DFT results

r²SCAN+rVV10+SOC gives a Pb-on-Ti substitution (next to 3 C and 1 N) in C₃N₂Ti₈ in C2/m (1/16 substitution) (remark: doubtful: it includes the strain energy of another functional's geometry) a substitution energy of 5.6 eV. r²SCAN+rVV10 gives the (1 1 0) surface of Al₂InNi₃ in P4/mmm (4.1 Å thick) (remark: doubtful: it includes the strain energy of another functional's geometry) a surface energy of 1.8 J/m2. DFT-PBEsol gives a neutral Si vacancy in alpha-cristobalite SiO2 in P41212 (24-atom cell) a calculated widest gap near the Fermi level of 3.811 eV and a calculated gap between filled and empty levels of 0.909 eV. Experiment gives undoped SiO2 (amorphous, fused silica) a band gap of 9.0 eV (298 K). DFT-r2SCAN gives an In-on-Sn substitution in SnY₂Zn in P1̄ (1/8 substitution) a substitution energy of 0.8 eV. DFT-HSE06 predicts that the (101̄0) surface of FrI₂K in R3̄m (12.0 Å thick) has a calculated band gap of 3.3 eV. DFT-r2SCAN gives the (112̄0) surface of GeMnPt in P6̄m2 (10.6 Å thick) a net moment of 1.4 μB/atom. DFT-HSE06 gives the (010) surface of Zr2Co2Al in Immm (13.0 Å film) a density of states within about 0.2 eV of the Fermi level of 0.480 states/eV per atom. DFT-HSE06 gives Ag₂GaLa₃NiSn₂ in Amm2 a volume of 24 Å³/atom.